DFT results

## orthorhombic MoN (molybdenum mononitride) in Pnma, Cl at an interstitial site (Cl$_{\mathrm{i}}$), most stable configuration, Cl on the site of a displaced N atom, 6 Mo and 7 N neighboring Cl, host N left off lattice positions
DFT (r2SCAN) results
smallest ħω of the three localized Cl modes in a rigid host lattice: 42 meV
intermediate ħω of the three localized Cl modes in a rigid host lattice: 46 meV
highest vibrational mode energy ħω of Cl (host atoms fixed): 47 meV

## Fe in Im-3m, interstitial Cl, ferromagnetic, another low site, Cl next to 5 Fe, 1.47 Å from the nearest ideal Fe site
RPBE results
smallest ħω of the three localized Cl modes in a rigid host lattice: 32 meV
intermediate ħω of the three localized Cl modes in a rigid host lattice: 51 meV
highest vibrational mode energy ħω of Cl (host atoms fixed): 54 meV

## Ag in Fm-3m, interstitial Cl, most stable site, Cl next to 6 Ag
DFT (r2SCAN) results
smallest ħω of the three localized Cl modes in a rigid host lattice: 29 meV
intermediate ħω of the three localized Cl modes in a rigid host lattice: 29 meV
highest vibrational mode energy ħω of Cl (host atoms fixed): 29 meV

## hexagonal Ti (titanium) in P6$_3$/mmc, migration of the Cl interstitial, highest saddle on the diffusion path lying in the (001) plane, nearest neighbours of Cl: 6 Ti, host Ti displaced from lattice positions
DFT (r2SCAN) results
vibrational quantum of Cl for the lower of two modes orthogonal to the reaction coordinate (rigid host): 30 meV
vibrational quantum of Cl for the higher of two modes orthogonal to the reaction coordinate (rigid host): 53 meV